Calculated properties

Within PBEsol, Ag<sub>6</sub>NiRh<sub>2</sub>Au<sub>3</sub> in Cmmm is found to have an E<sub>mix</sub> (ref. Ag<sub>2</sub>NiAu and Ag<sub>2</sub>RhAu, both P4/mmm) of 5.288 meV/atom, a Poisson's ratio (Voigt–Reuss–Hill average) of 0.378, an isotropic aggregate V<sub>P</sub> of 4.024 km s⁻¹, a transverse wave speed c<sub>T</sub> in a polycrystalline solid of 1.782 km s⁻¹ and a θ<sub>D</sub> from elastic constants of 239.3 K.